Computed values

Q: What does DFT-r2SCAN give for an O vacancy holding one H in amorphous InGaZnO4 of low density (5.24 g/cm³) (Fermi level at the conduction band minimum, against ½O2 and ½H2) (remark: a learned potential made the glass; not checked against measurements)?
A: The standard deviation of the formation energy over sites, charge state +1 is 0.33 eV.